Simulation summary

* TaRuP (space group Pnma), structure optimized with r2SCAN, axes chosen so that c > a > b: HSE06 + Boltzmann transport with a constant relaxation time (remark: the same calculation in r2SCAN missed its lab check on Hall coefficients for a constant mean free path; a component's sign depends on the scattering that is assumed; so anisotropic that a polycrystal's value can lie far from the mean) ordinary Hall effect (OHE) coefficient in a weak a-axis magnetic field at 295 K (negative for electrons) -2.42 ×10⁻¹⁰ m³/C, ordinary Hall coefficient R_0 at 295 K in a weak field parallel to b (negative for electron-like carriers) -8.51 ×10⁻¹⁰ m³/C, normal Hall coefficient at 295 K in a weak magnetic field parallel to c (negative for n-type conduction) -15.3 ×10⁻¹⁰ m³/C, orientationally averaged weak-field ordinary Hall coefficient at 295 K -8.74 ×10⁻¹⁰ m³/C
* low-k organosilicate glass (SiCOH) with a 1:1 CH3:Si ratio (Si22C22O33H66 supercell), one H2 molecule, most stable site in a single supercell, center 2.7 Å from the nearest unperturbed host atom, shortest guest–host distance d(H–H) = 2.54 Å: PBE0-D3(BJ) on r2SCAN+rVV10 geometries (remark: not checked against measurements; the glass is a bond-switching model) incorporation energy relative to the isolated gas species (negative if bound) -0.12 eV
* amorphous indium gallium zinc oxide with an atomic ratio of In:Ga:Zn = 1:3:2, O atom (neighbours Ga at 1.88 Å (which has 4 O), Ga at 2.02 Å (5 O), In at 2.17 Å (6 O)), quenched structure 3, no defects, broadening of 1 eV, energy axis shifted so the ZnO peak matches experiment: LAK with a full core hole on r2SCAN geometries (remark: not checked against measurements; a learned potential made the glass) maximum cross-section σ_max of the 1st of 2 O K-edge absorption peaks 1.21 Mb, O K-edge XAS intensity at the top of peak 2 of 2 (as a cross section) 0.76 Mb
* tetragonal polymorph of HfO2 (P42/nmc) with cerium replacing 6.25% of the host cations, -3% biaxial strain relative to the polar phase's (111) plane, lowest-energy orientation for this phase, one Hf30Ce2O64 SQS cell: r2SCAN+rVV10 (remark: the tetragonal cell is distorted, and is tetragonal only on average) Q_Bader(Ce), mean 2.41 e, Q_Bader(Hf), mean 2.72 e, Q_Bader(O), mean -1.35 e
* a-InGaZnO4 (cooling rate 3 K/ps), Zn atom (neighbours O at 1.95, 1.98, 2.04 and 2.08 Å; nearest metal Ga at 3.18 Å), defect-free, melt-quenched sample 8: LAK ΔSCF on r2SCAN geometries (remark: not checked against measurements; a learned potential made the glass) Zn 2p XPS binding energy shift vs. the mean over Zn atoms in the defect-free film 0.11 eV
* Si3N4 in non-crystalline form, reaction Si-N + NH3 → Si-NH2 + H-N of one molecule with one Si-N bond, a single typical 1.84 Å bond between the attacked Si (bound to 4 N) and the leaving N (bound to 3 Si, angles to the bond 102° and 118°): r2SCAN on r2SCAN+rVV10 geometries (remark: not checked against measurements; a learned potential made the glass; other bonds change too; the molecule is no longer intact at the start) energy of the unreacted molecule adjacent to the bond vs. the isolated molecule and guest-free glass 2.14 eV
* WC (tungsten carbide) (space group P-6m2), C lattice sites left vacant at random, 2.9 defects per 100 lattice sites, i.e. 6% of the C sublattice: GGA-PBEsol r.m.s. atomic displacement √⟨u²⟩ relative to the lattice sites 0.02 Å, largest principal strain against the perfect crystal at equal volume (in any cell, uncertain by up to 2 points) 0.4 %
* the gas-phase dissociative ionization e⁻ + Zr(OEt)2 → Zr(OEt) + OEt⁺ (rearranged) + 2 e⁻: r2SCAN-D4//ωB97X-D3(BJ) (remark: not checked against measurements; a ground state's spin is unsure) thermochemical reaction threshold ΔE(0 K) 11.29 eV
* Ti at the coincidence interface of Cu(001) with TiN(001), one solute atom per 0.83 nm², matched at 13:9 surface cells, rotated by 33.7°, TiN strained by 1.5% and 1.5%: GGA-PBEsol (remark: the same calculation in r2SCAN missed its lab check; an idealized interface, with no sites tried inside the TiN) Rice-Wang ΔW_sep per solute, solute retained on the cleaved TiN surface (< 0 embrittling) 3.49 eV
* orthorhombic (Pca2_1) Hf0.5Zr0.5O2(001) ferroelectric capacitor with W(110) electrodes at zero bias, 8 cation planes thick, ordered alloy, bcc W strained to fit the film, abrupt single-domain model, polarization counted from cubic fluorite, with 1/2 O removed and 1/2 N added for each outermost cation at its top interface, polarized away from the top interface, at the interface that the polarization points away from: r2SCAN+rVV10 (remark: not checked against measurements) d(outermost film cations–first electrode plane) 2.83 Å, intralayer buckling of the electrode's 1st layer 0.26 Å, areal Bader charge density of the nearer half of the electrode 4.20 e/nm², mean Bader charge on the outermost nitrogen atoms of the film -1.51 e, mean Bader charge on the outermost oxygen atoms of the film -1.24 e, maximum N–cation rumpling at the film's termination (positive for N outward) 1.49 Å
* CH3CC* dissociation to CH2CC* + H* on the NiAl(110) surface exposing both Al and Ni: harmonic transition-state theory on rev-vdW-DF2 (remark: this method missed its lab check on barriers) lg(k_fwd/s⁻¹) at 200 °C -0.5, lg(k_fwd/s⁻¹) at 300 °C 1.7, lg(k_fwd/s⁻¹) at 400 °C 3.3, log10 of the backward rate constant in site⁻¹ s⁻¹ at 300 °C and unit coverages 5.9
* solid Si4O4Cl8 (SMILES Cl[Si]1(Cl)O[Si](Cl)(Cl)O[Si](Cl)(Cl)O[Si](Cl)(Cl)O1), molecular crystal in the P-1 structure, primitive cell of 1 formula unit: r2SCAN+rVV10//rev-vdW-DF2 (remark: the same calculation in rev-vdW-DF2 missed its lab check on differences between like compounds) sublimation energy excluding zero-point and thermal contributions 112.2 kJ mol⁻¹, sublimation enthalpy ΔH_sub at 298 K 107.5 kJ mol⁻¹
* zinc-blende SiGe, Si-site vacancy (V_Si), an ordered alloy, charge +1, spin 1/2, about C3v symmetry, nucleus: Ge with 4 Si at 2.40 to 2.41 Å, 4.0 Å from the atom with the most spin, mean of 3 alike: DD-PBE0 on HSE06 geometries (remark: sensitive to the k-mesh) Voronoi spin population of the atom 0.034 electrons
* amorphous indium gallium zinc oxide with an atomic ratio of In:Ga:Zn = 1:1:4, Ga atom (bonded to 4 O; 3.79 Å from the defect) at an O vacancy (charge +2; the missing O was bonded to 1 In, 1 Ga and 2 Zn; nearest metals Ga at 2.0 Å, Zn at 2.1 Å, Zn at 2.6 Å, In at 2.7 Å and Zn at 3.2 Å): r²SCAN (remark: not checked against measurements; a learned potential made the glass; includes a lasting rearrangement of the glass; without the cell's charged background, about 0.2 eV higher per unit of positive charge; with the core hole its sign may differ) initial-state ΔBE(Ga 1s) vs. the Ga mean in the defect-free film 0.68 eV, initial-state Ga 1s core-level binding energy shift relative to the same atom in the defect-free structure 0.47 eV
* Si3N4 on polar-face GaN, Si atom (bonded to 4 N at 1.69 to 1.81 Å; 2.9 Å from the defect's centre; 3.2 Å into the amorphous Si3N4 from the interface at the N face (000-1) of GaN) at an N vacancy (charge +1; 5.5 Å into the amorphous Si3N4 from the interface at the Ga face (0001) of GaN) in a stack: HSE06 (remark: one small model of the interface) ground-state intrinsic atomic orbital (IAO) charge on the silicon atom 1.45 e
* TaN (tantalum nitride) (space group P-6m2), WC-type phase, hydrostatically compressed to 8 GPa, then stretched along [0001], other stresses kept at their preload values, stress and strain measured from the preloaded state: r²SCAN σ_true (tension, ε = 1%) 8.34 GPa, σ_true (tension, ε = 2.5%) 20.2 GPa, σ_true (tension, ε = 5%) 38.3 GPa, σ_true (tension, ε = 7.5%) 54.5 GPa, σ_true (tension, ε = 10%) 69.1 GPa, σ_true (tension, ε = 12.5%) 82.1 GPa
* Nb3Al (triniobium aluminide) (space group Pm-3n), Al-site vacancy (V_Al): PBEsol + defect scattering theory (remark: not checked against measurements; the lattice has imaginary phonons in one or more functionals; may not be converged with the cell's size; may depend on the cell's size) residual resistivity per atomic percent in the dilute limit 45.8 μΩ cm per at.%
* WN (tungsten mononitride) (space group Pm-3m), Ni incorporated on the W sublattice (Ni_W): r²SCAN (remark: not checked against measurements) solution energy of Ni relative to bulk Ni and bulk W 2.27 eV
* the V adatom on Al-terminated D022 Al3V(101), ideal cut, lowest-energy termination: r²SCAN (remark: not checked against measurements; its lowest form is V on Al's site plus Al adatom; a lower path may exist; uses lower magnetic states in which it wasn't relaxed; this ideal face wouldn't be stable in equilibrium) hTST prefactor for jumps across [010] 39 THz, imaginary frequency at the top of the migration barrier across [010], given as a positive number 1.4 THz
* amorphous In-Ga oxide (In:Ga = 3:1), O atom (bonded to 2 In and 1 Ga; 2.03 Å from the defect) at interstitial H (charge +1; as a hydroxyl; nearest metals In at 2.6 Å, In at 2.7 Å, In at 2.8 Å, Ga at 2.9 Å and In at 3.5 Å): LAK on r2SCAN geometries (remark: such values missed their lab check; a learned potential made the glass) ¹⁷O quadrupolar coupling constant C_Q 3.17 MHz
* amorphous In-Ga-Zn oxide (In:Ga:Zn = 2:1:2), Ga atom (bonded to 5 O; 3.61 Å from the defect) at an O vacancy (charge +2; the missing O was bonded to 2 In and 1 Zn; nearest metals In at 2.1 Å, In at 2.4 Å, Zn at 2.7 Å, Ga at 3.1 Å and Zn at 3.4 Å): LAK on r2SCAN geometries (remark: such values missed their lab check; a learned potential made the glass) ⁷¹Ga NMR quadrupolar coupling parameter C_Q -16.7 MHz
* gas-phase reaction CoCp(CO)(PEt3) → CoCp(CO) + PEt3: PBE0-D3(BJ) (remark: this method missed its lab check) bond dissociation enthalpy, ΔH_298 140.4 kJ mol⁻¹, ΔS of reaction at T = 298 K and p = 1 bar 209 J/(mol K)
* polar orthorhombic (Pca21) Hf0.5Zr0.5O2 with La on 6.25% of the cation sites and compensating vacancies on 1.56% of the O sites, uniform switching with polar-spacer interchange, (111) film, ε_biax = 0%, one quasirandom Hf15Zr15La2O63 cell: r²SCAN (remark: not checked against measurements) E_reversed − E_initial (dopants fixed in place) 26.7 meV per formula unit, P_sp (half the switching charge along c) 44.3 μC cm⁻²
* reaction Ru(EtCp)(dmpd)* → Ru(CH3C(CH)CHC(CH2)CH3)(EtCp)* + H* on Ru(0001) precovered with 7.5 NH per nm², 1.59 nm² cell, dmpd: 2,4-dimethylpentadienyl: rev-vdW-DF2 (remark: this method missed its lab check on clean surfaces' barriers; it binds differently on the clean surface) difference in gas-referenced transition-state energy between the covered and clean surfaces (covered − clean) 0.93 eV